Calculated properties

Calculations on SiH<sub>2</sub>Cl<sub>2</sub> at T = 150 °C with B3LYP-D3(BJ) yield a saddle-point energy on oxide of 0.45 eV and an oxide-surface reaction energy of -0.41 eV.

Calculations on the hydrogen interstitial in Ca<sub>5</sub>Pd<sub>2</sub>Pb (#140) with DFT (r2SCAN) yield a H–host binding energy for a single guest atom of 0.98 eV, an effective volume of one added hydrogen atom of -5.3 Å3 and a difference in total cell magnetic moment (with minus without one interstitial H atom) of 0.00 μB.

With DFT (PBE), we obtain for the (110) surface of PtHg2 (P4/mmm) a work function of 4.2 eV.

With DFT (r2SCAN), we obtain for CaHf<sub>3</sub>Pd<sub>2</sub> (#123) (spin polarisation off) a ΔE<sub>f</sub> of -0.5 eV atom⁻¹.

With VASP (PBEsol with hybrid band edges), we obtain for GaP grown in a hydrogen ambient (10^−1 bar, 900 °C, anion share 0.6) with Zn at a doping level of 10^19 cm⁻³ and given a post-growth anneal at 475 °C a log₁₀ of the free-hole density n<sub>h</sub> in cm⁻³ of 18.97, a log₁₀(solubility/cm⁻³) of 19.59 and a μ − μ<sub>sat</sub> of -0.181 eV.

With the study of doping limits (r2SCAN, against HSE06's band edges), we obtain for rocksalt magnesium sulfide an n-type doping limit below the conduction band minimum of 0.07 eV and a Fermi-level limit for hole doping, measured upward from the top of the valence band of -0.02 eV.

Calculations on Pt<sub>2</sub>I<sub>3</sub>Cl (#14) with hybrid DFT (HSE06) yield a calculated minimum direct band gap of 2.22 eV.

With our DFT code (r2SCAN), we obtain for GaP:Cd (35% GaAs, [Cd] = 10^16 cm⁻³, growth temperature 850 °C, anion share 0.45) a log₁₀ of the free-hole density n<sub>h</sub> in cm⁻³ of 16.00, an acceptor level E<sub>A</sub> of 0.0462 eV and a μ − μ<sub>sat</sub> of -0.976 eV.

With DFT (r2SCAN), we obtain for CdZnGeO<sub>4</sub> (#24) a D<sub>calc</sub> of 5.70 g/cc and a cohesion energy of 4.16 eV atom⁻¹.

With DFT (r2SCAN), we obtain for AcPdAs (P63/mmc) a magnetic moment per atom of 0.0 μB/atom.

With DFT (PBEsol), we obtain for type-B CoSi<sub>2</sub> on silicon doped at 3 × 10²⁰ cm⁻³ with boron occupying 1/3 of the sites in plane 2 an interfacial work of separation of 3.00 J/m².

Calculations on the (100) surface of Ir2BeSi (Fm-3m) with DFT (PBE) yield a work function of 4.6 eV.

With DFT (r2SCAN), we obtain for Li2Ba2P (R-3m) a volume per atom of 34 Å^3/atom.

Calculations on Heusler Ru<sub>2</sub>ZrSn with DFT (r2SCAN) yield a magnetic moment per atom of 0.0 μB/atom.

Calculations on Re<sub>2</sub>PI<sub>3</sub> (#4) with r2SCAN+rVV10 yield a ΔE<sub>f</sub> of 0.0 eV atom⁻¹.

With VASP (PBEsol), we obtain for 10^18.5 cm⁻³ Be-doped GaAs from growth at 520 °C and anion share 0.6 (remark: an upper limit) a log10 of the compensating charge density in e/cm³ of 12.

With a learned potential, on slabs that it relaxed and DFT didn't, we obtain for SrNiF<sub>6</sub> (#166) an average surface energy of the equilibrium crystal shape from slabs relaxed with a machine-learned potential rather than DFT of 0.41 J/m², a surface area share of the dominant form in the equilibrium morphology (slabs relaxed by ML potential, not DFT) of 78 %, an equilibrium morphology flatness from MLFF-optimised slabs without DFT re-optimisation of 1, a Wulff shape elongation (MLIP-relaxed slabs, no DFT relaxation) of 2.13 and an equilibrium morphology sphericity (slabs optimised by ML potential, not by DFT) of 0.84.

Calculations on Tl2CuRhCl6 (R3) with DFT (r2SCAN) yield a ΔE<sub>f</sub> of -1.0 eV atom⁻¹.

With hybrid DFT (HSE06), we obtain for NaLuO2 (P63/mmc) a calculated minimum direct band gap of 5.30 eV.

With DFT (r2SCAN), we obtain for V<sub>2</sub>Au<sub>6</sub>AlC (#6) (spin polarisation off) a volume per atom of 15 Å^3/atom.

Calculations on GaAs with 45% AlAs, doped with 10^18.6 cm⁻³ Zn, grown at 520 °C with anion share 0.5 and 10^−3 bar of hydrogen, annealed at 350 °C with VASP (PBEsol) yield a log₁₀ of the free-hole density n<sub>h</sub> in cm⁻³ of 18.42, an acceptor level E<sub>A</sub> of 0.0422 eV and a μ − μ<sub>sat</sub> of -0.376 eV.

With r2SCAN+rVV10, we obtain for Tl<sub>3</sub>InCl<sub>4</sub> (#221) a calculated E<sub>g</sub> of 1.5 eV.

Calculations on the (11-21) surface of TmNiIn (P-62m) with learned potential, on a structure that it relaxed and DFT didn't yield a ΔE<sub>ads</sub> of H* (MLFF energy, MLFF-optimised geometry) of -0.80 eV, a ΔE<sub>ads</sub> of N* (MLFF energy, MLFF-optimised geometry) of -1.14 eV and an adsorption energy of H relative to that of N from a machine-learned potential (structures relaxed with the same potential) of 0.34 eV.

With r2SCAN+rVV10, we obtain for Ta<sub>2</sub>SiO<sub>7</sub> (#5) a magnetic moment per atom of 0.0 μB/atom.